DFT results

HgGa2S2Se2 [P1], neutral Ga vacancy (site 1 of 2), 35-atom cell, from the pure elements by LDA (remark: doubtful: it includes the strain energy of another functional's geometry) => ΔE_f 4.44 eV
Cd7Se6Te [R3m], neutral Se vacancy (site 6 of 6), 42-atom cell, from the pure elements by LDA => ΔE_f 2.77 eV